## Y5RuAg4 [P4/mmm, #123]
BEEF-vdW results
remark: doubtful: it includes the strain energy of another functional's geometry
E_form: -0.33 eV/atom

## GeBiSbSe4 [Pm]
SCAN+rVV10 results
calculated energy gap: 0.29 eV

## Cu3PS2Se2 [Pmn2_1, #31], substitutional Sb on the Se site (Sb(Se)) (site 1 of 2), 1 of 8 replaced
r2SCAN+D4 results
remark: doubtful: it includes the strain energy of another functional's geometry
energy of substitution: 1.42 eV

## SrMnZrN3 [P21/m]
HSE06 results
net spin moment: 0.45 Bohr magnetons per atom